First-principles data

amorphous HfO2 film surface with an areal OH density of 6.7/nm², ZrCl4 adsorbed, A = 1.19 nm² per cell by r2SCAN+rVV10 (remark: includes a surface proton's move; one patch of a glass that a learned potential made) => closest approach of the molecule's Zr to any surface O atom 1.94 Å, closest approach of the molecule's Cl to any surface Hf atom 2.62 Å, closest approach of the molecule's Cl to any surface H atom 2.07 Å, largest Zr-Cl bond stretch on adsorption 14 %, total Bader charge of the adsorbed molecule -0.19 e